Calculated properties

When an O vacancy near the interface of Al2O3 on As-terminated GaAs(001) (4.0 Å into the amorphous Al2O3 from interface 1, the upper As-terminated (001) face of GaAs against Al2O3, at a site bonded to 3 Al) is calculated with HISS (remark: one site in one model; a metastable level in HSE06; not converged with the cell's size; a lower structure may be missing; the same calculation in HSE06 missed its lab check), the ε(+2/+1) − E_VBM, GaAs is 0.77 eV.